First-principles data

Task: estimate the HSE06+D3 result for C4H9PO4S (space group Pc).
Answer: average P-site bond length (4 nearest neighbors) 1.405 Å